PET-MAD-S 1.6 (machine-learned potential) gives a (11-20) slab of KYS2 (space group R-3m) (8.1 Å film) a surface energy of 0.77 J/m².
As measured, Th (Fm-3m) has a = 5.08 Å (fcc, 298 K) and a density of 11.5 g/cm³ (fcc). r²SCAN predicts that Th (space group Fm-3m) has a unit-cell parameter a of 5.060 angstrom, a density of 11.90 g/cc, a mean NN distance of 3.578 angstrom and a minimum interatomic distance of 3.578 angstrom.